hydroxylated beta-Ga2O3 (010) surface with 5.8 terminal and 5.8 bridging OH groups per square nanometre, reaction O-Sn(NMe2)3* + H2O → O-Sn(NMe2)2(OH)* + HNMe2 (co-reactant's ligand exchange; following O-H* + Sn(NMe2)4 → O-Sn(NMe2)3* + HNMe2; the grafted Sn is bonded to one O and one OH of the surface), in-plane supercell area 1.37 nm²; rev-vdW-DF2//r2SCAN+rVV10 (remark: not checked against measurements; the reference surface relaxed to a lower form); binding energy before reaction (negative if bound): -0.75 eV; energy of the separated products relative to the separated reactants: -0.25 eV; reaction energy ΔE, separated reactants → separated products, at the most favorable site found: -0.52 eV; ΔE_rxn from the separated reactants to the adsorbed products, prior to desorption: -0.09 eV
tetragonal TiO2 in I41/amd, anatase structure, uniaxial tension along [100], all other stress components relaxed; r²SCAN; interatomic distance of the most elongated Ti-O neighbor pair at 0% strain in tension: 1.933 angstrom; interatomic distance of the most elongated Ti-O neighbor pair at 1% strain in tension: 1.947 angstrom; interatomic distance of the most elongated Ti-O neighbor pair at 2.5% strain in tension: 1.970 angstrom
PtAl2 in Fm-3m, In on Al's site; r²SCAN (remark: not checked against measurements); heat of solution of indium (references: bulk In and bulk Al): 0.90 eV
gallium dangling bond back-bonded to three nitrogen atoms near the interface of SiO2 on polar Al0.25Ga0.75N faces, 0.6 Å into the Al0.25Ga0.75N from interface 1, the metal face, (0001), of Al0.25Ga0.75N against SiO2, total charge 0, reaction: among the atoms of Ga-Cl + H2O, a step that breaks Al-Cl and forms Al-O; r²SCAN (remark: one path at one site in one model; may include a change elsewhere in the stack; the reactants have a lower arrangement; not checked against measurements); initial-state energy E_IS referenced to the isolated neutral passivated dangling bond and H2O(g): -0.05 eV
CCCH2CH2CH(O)CO adsorbate on Ir(100); rev-vdW-DF2; net charge of the adsorbed species by Bader analysis: -0.96 e; ΔΦ upon adsorption (1 adsorbate per 1.19 nm²): -0.68 eV; highest adsorbate normal-mode frequency (harmonic approximation): 3005 cm⁻¹
α-cristobalite SiO2(101) slab with single (Q3) silanols at a coverage of 4.9 nm⁻², N atom (in F4H3N2W; bonded to 2 H, N and W) of the adsorbed product of the step O-WF5* + N2H4 → O-WF4(NHNH2)* + HF (earlier: WF6 binds at O-H and loses F as HF), adsorbed at an areal density of 0.61/nm²; r2SCAN+rVV10 (remark: the product may have lower forms); distance from N to its nearest bonded H neighbour: 1.01 angstrom; length of the longest nitrogen–hydrogen bond: 1.02 angstrom; bond distance R(N–N): 1.39 angstrom; bond length d(N-W): 2.17 angstrom; z − z(top heavy atom of the adsorbate-free surface): 1.8 angstrom
cyclopentadienylrhodium (RhCp) adlayer on Rh(211), slab cell with a surface area of 1.78 nm²; rev-vdW-DF2 (remark: a lone adsorbate has a lower form); work function Φ at 0.6 nm⁻²: 4.62 eV; Bader net charge per adsorbed species (mean) at 0.6/nm²: 0.24 e
a free-standing (001) film of 6 cation layers cut from antipolar orthorhombic (Pbca) ZrO2, indexed on a 10.1 × 5.3 × 5.1 Å cell, bare, doped with 1 Si for Zr per 53 Å² cell, dopants in the second cation layer; r2SCAN on r2SCAN+rVV10 geometries (remark: the same calculation in r2SCAN+rVV10 missed its lab check); E_seg(Si) relative to a mid-film site (negative means segregation is preferred): -1.328 eV per Si
3C-SiC in F-43m, Au on Si's site, net spin 2 μB at charge +1 and 3 μB at charge 0; r²SCAN (remark: such values missed their lab check); emission FWHM at 0 K for electron capture in charge state +1: 0.31 eV
bixbyite In2O3 in Ia-3, Sn on In's site next to a vacancy of O, on the In site with 6 O neighbours at a mean 2.19 Å, net spin 1 μB at charge +2 and 0 μB at charge +1; r²SCAN (remark: one charge is never the lowest (negative U); the pair isn't bound at some charges; the host also self-traps holes; such values missed their lab check); spectral width of the emission at T = 0 K (h⁺ capture, initial q = +1): 0.39 eV
gas-phase dissociative electron attachment e⁻ + HfH(NMe2)2 → HfH(NMe2) + NMe2⁻; PBE0-D3(BJ)//ωB97X-D3(BJ) (remark: not checked against measurements; the spin-orbit correction may lower a closed shell slightly too much); thermochemical threshold E_th(0 K): 3.61 eV
rhombohedral perovskite LaAlO3, F_O-Mg_Al associate, charge 0, atom: Mg with 5 O at 1.95 to 1.99 Å and 1 F at 2.02 Å, part of the defect; r²SCAN; ground-state Bader charge of Mg: 1.66 e
reaction Co(tmeda)Cl2* → CoCl2* + tmeda* on Co/Si-terminated CoSi2(110), tmeda: tetramethylethylenediamine; r2SCAN+rVV10//rev-vdW-DF2 (remark: the same calculation in rev-vdW-DF2 missed its lab check; the path may rise further; only an estimate, as no saddle converged); reaction barrier measured from the adsorbed reactant: 0.33 eV; transition-state energy referenced to the vapor-phase reactant: -1.55 eV
the first intermediate in the aqueous cleavage of the Si-Si bond of SiF3-SiF3 (a cluster model of silicon) by OH⁻, 3 further explicit waters, etchant at 1 mol/L, associative path; at this point: adduct; B3LYP-D4/C-PCM; length of the Si–Si bond to the leaving group: 2.348 angstrom; Si–O distance to the incoming group: 1.655 angstrom; angle between the newly formed bond and the leaving-group bond: 120 °
HF-induced scission of the Si–O linkage of Si(OH)3-OH in the aqueous phase, explicit solvation by 4 further H2O, 1 mol dm⁻³ etchant, by an associative mechanism; B3LYP-D4/C-PCM (remark: this method missed its lab check); Gibbs free energy increase at 25 °C between the two points that define the ωB97M-V barrier: 58.7 kJ/mol
substitutional Pd at a top-layer Si site of the Si-terminated IrSi(011) surface, cell edges b₀ < a₀ < c₀; r2SCAN+rVV10 on rescaled rev-vdW-DF2 geometries (remark: the same calculation in rev-vdW-DF2 missed its lab check on pure metals; reference state: a whole plane shifted sideways, so it may depend on the slab's size); ΔE_seg (this site minus the equivalent site at 4.5 Å depth): -1.28 eV
diamond cubic Si in Fd-3m, Ni on Si's site, charge -1, 1 unpaired electron, no free-carrier scattering, 1e20 defects/cm³; r2SCAN + T-matrix and Boltzmann transport (remark: this method missed its lab check on dopants that give free carriers; leaves out scattering by the defect's spin or reorientation; rough, as its electronic state depends on the k-points; sensitive to a small gap between the defect's levels); phonon thermal conductivity degradation (T = 300 K): 73 %; additional thermal resistivity at 300 K: 16 m K/kW
hydroxylated monoclinic ZrO2(001) with a bridging OH coverage of 7.5 per nm², in which 0.9 OH per nm² have been replaced by Cl, reaction OH(surface) + HCl(g) → Cl(surface) + H2O(g), 1.07 nm² slab cell; HSE06//r2SCAN+rVV10 (remark: not checked against measurements); mean energy of reaction for building up this coverage from zero: 0.00 eV
gas-phase silylation Cu(iPr-amd) + SiHCl3 → Cu(SiCl3) + HiPr-amd, HiPr-amd: N,N'-diisopropylacetamidine, iPr-amd: N,N'-diisopropylacetamidinate; r2SCAN-D4//ωB97X-D3(BJ) (remark: not checked against measurements); molar reaction enthalpy Δ_rH at T = 298 K: -20.4 kJ/mol
(44-83) twin interface in WC-type TaN; PBEsol + Landauer transport (remark: the same calculation in r2SCAN missed its lab check on pure metals' clean boundaries; a lower structure may exist; sensitive to the cell, as the crystal has few channels; its magnetic state is unsure); area-specific resistance: 39.8 fΩ m²; average probability of electron reflection: 63.7 %; conductance per area from the Landauer formula: 0.01600 ×10¹⁵ S/m²
hexagonal NbN in P-6m2, interstitial O (O_i) diffusion; r²SCAN (remark: not checked against measurements; a lower path may have been missed); [001] migration barrier ΔE_mig without zero-point vibrational energy (ZPVE): 3.43 eV; zero-point-corrected activation energy for migration in the [001] direction: 3.39 eV
the reaction CoCp2* → Co(cyclo[CCHCHCHCH])(Cp)* + H* on Co/Si-terminated CoSi(100) precovered with 5.1 CH3 per nm², 1.56 nm² cell; harmonic transition-state theory on r2SCAN+rVV10//rev-vdW-DF2 (remark: the same calculation in rev-vdW-DF2 missed its lab check on clean surfaces' barriers; any barrier to entering the layer is left out; the slab's lower magnetic state isn't used; may be too fast, as any rise to the separated fragments isn't counted); log10(reaction probability per collision from the gas) at 300 °C, site blocking by the layer ignored: -0.7
amorphous In-Zn oxide (In:Zn = 2:1), O atom (bonded to 2 In and 2 Zn; 3.79 Å from the defect) at an O vacancy (charge 0; the missing O was bonded to 3 In and 1 Zn; nearest metals Zn at 1.8 Å, In at 1.8 Å, In at 2.5 Å, In at 2.7 Å and Zn at 3.8 Å); HSE06 on r2SCAN geometries (remark: such values missed their lab check; a learned potential made the glass); electric quadrupole coupling constant C_Q of the O-17 nucleus: -3.57 MHz
amorphous indium gallium zinc oxide with an atomic ratio of In:Ga:Zn = 1:3:6, O atom (bonded to 2 In and 2 Zn at 2.08 to 2.14 Å), defect-free, melt-quenched sample 6; r²SCAN (remark: such values missed their lab check; a learned potential made the glass); electric quadrupole coupling constant C_Q of the O-17 nucleus: 3.38 MHz; asymmetry parameter η of the electric field gradient tensor: 0.51
amorphous indium-zinc oxide (1:5 In:Zn), O atom (bonded to 4 Zn; 2.92 Å from the defect) at an O vacancy holding two H (charge +2; as one H on metal and a hydroxyl; the missing O was bonded to 4 Zn; nearest metals Zn at 1.9 Å, Zn at 2.0 Å, Zn at 2.2 Å, Zn at 2.4 Å and Zn at 2.7 Å); r²SCAN (remark: not checked against measurements; a learned potential made the glass; without the cell's charged background, about 0.2 eV higher per unit of positive charge; with the core hole its sign may differ); O 1s binding energy shift in the initial-state approximation, relative to the O mean in the pristine film: 0.20 eV; change in the atom's initial-state O 1s binding energy on introducing the defect: 0.23 eV
HfZrO4 in Pc, Al_Hf-C_O associate, polar orthorhombic phase, Hf and Zr in alternate (001) planes, charge 0, spin 1/2, on the O site with 2 Hf and 1 Zr at a mean 2.11 Å, about C1 symmetry, nucleus: O with 1 Hf at 2.03 Å and 2 Zr at 2.04 to 2.13 Å, 3.06 Å from the atom with the most spin; r2SCAN on HSE06 geometries (remark: in a test radical the isotropic part was over 25% off the all-electron value); isotropic hyperfine parameter a for ¹⁷O: -11.1 MHz; axial component of the ¹⁷O hyperfine tensor, (A∥ − A_iso)/2: -2.11 MHz
hydroxylated (-111) facet of m-HfO2 bearing 2.3 terminal and 2.3 bridging OH groups plus 2.3 adsorbed H2O per nm², Hf atom (bonded to 4 Cl, and to 2 O of the surface) of intact adsorbed HfCl4, adsorbed at an areal density of 0.76/nm²; HSE06 ΔSCF on r2SCAN+rVV10 geometries (remark: not checked against measurements; a bond of the surface opens; less sure for a transition metal in a compound); Hf 4f7/2 core-level shift with respect to Hf bound to 4 Cl atoms in gaseous HfCl4: -2.29 eV
MgO in Fm-3m, B on Mg's site next to interstitial H, charge +1, spin 1/2, about Cs symmetry, nucleus: B with 3 O at 1.47 to 1.51 Å, 1 H at 1.56 Å and 3 Mg at 2.49 to 2.52 Å, part of the defect and with the most spin; HSE06 (remark: this charge is never the stable one); e²qQ/h for ¹¹B: -0.67 MHz; η_Q: 0.01; N↑ − N↓ in the atom's Voronoi cell: 0.334 electrons; integrated s spin density inside the atomic PAW sphere: 0.073 electrons; p-projected spin magnetization within the atom's PAW sphere: 0.219 electrons
cubic Al3Sc in Pm-3m, L12 phase, under P = 8 GPa, shear on the (111) plane in the [11-2] direction, remaining stress components relaxed, shear stress and strain referred to the hydrostatically compressed state; r²SCAN (remark: not checked against measurements); ideal shear strength (first maximum of the true stress): 9.07 GPa; engineering shear strain γ at the ideal shear strength: 19.5 %
bixbyite Y2O3, H_i center, net magnetization 0 μB (q = +1), 1 μB (q = 0); r²SCAN (remark: one charge is never the lowest (negative U); the host also self-traps holes; such energies were too low in their lab check); vertical emission energy for radiative hole capture at charge state 0: 3.01 eV
amorphous indium gallium zinc oxide with an atomic ratio of In:Ga:Zn = 1:4:1, Ga atom (with a share of the trapped electrons; neighbours O at 1.91, 1.93 and 1.97 Å; nearest metal Zn at 2.56 Å; 3.16 Å from the defect) at interstitial H (charge -1; as a hydroxyl; nearest metals Ga at 2.4 Å, Ga at 2.6 Å, Zn at 2.7 Å, Ga at 2.8 Å and In at 3.0 Å); HSE06 on r2SCAN geometries (remark: such values missed their lab check; a learned potential made the glass; it may ionize in a larger cell; metals trap two of the electrons, and in HSE06 such forms are almost never as stable as charge +1); ⁷¹Ga C_Q: -17.5 MHz; asymmetry parameter η of the electric field gradient tensor: 0.33
reaction CCHCHCHCHC* → 2 CHCHC* on Si/Ti-terminated C54-TiSi2(131) (axes a < b < c); harmonic transition-state theory on RPBE//rev-vdW-DF2; log10(k_f/s⁻¹) at 200 °C: 2.0; log10(k_f/s⁻¹) at 300 °C: 4.0; log10(k_f/s⁻¹) at 400 °C: 5.4; lg(k_rev/s⁻¹) at 300 °C, site-normalised, unit coverages: 0.9